W<sub>8</sub>Ta<sub>2</sub>Zr (C2/m)
functional: SOGGA11
electronic density of states near the Fermi level (within about 0.4 eV): 0.526 states/eV per atom

RuMoGe (P-6m2)
functional: GGA-PBEsol
elastic Debye temperature θ<sub>D</sub>: 428.5 K